Computed values

Crystal	Symmetry	Case	Functional	Volume per atom [Å3/atom]
Ti3MoAl8	Imm2	uniaxial [100] strain of -2%	PET-OMat-S (machine-learned potential)	15.7